DFT results

## amorphous indium zinc oxide with an atomic In:Zn ratio of 5:1, In atom (bonded to 5 O; 2.86 Å from the defect) at interstitial H (charge -1; as H on metal; nearest metals In at 1.9 Å, In at 2.0 Å, In at 2.9 Å, Zn at 3.1 Å and Zn at 3.4 Å)
r²SCAN results
remark: such values missed their lab check, which had only other elements; a learned potential made the glass; usually not the lowest form at this charge
quadrupole coupling C_Q of ¹¹⁵In: 275 MHz
field-gradient asymmetry η: 0.55